DFT results

At the HSE06 level, tin incorporated on the hafnium sublattice neighboring yttrium incorporated on the hafnium sublattice in monoclinic hafnia (most stable configuration of each charge state) (remark: the supercell may bias an open shell's anisotropy; not checked against measurements) shows a lowest principal value of the elastic dipole (positive if it expands the crystal) (charge +1, Fermi level at the valence band top) of 5.2 eV, a middle principal value of the elastic dipole (positive if it expands the crystal) (charge +1, Fermi level at the valence band top) of 16.4 eV and a highest principal value of the elastic dipole (positive if it expands the crystal) (charge +1, Fermi level at the valence band top) of 18.5 eV.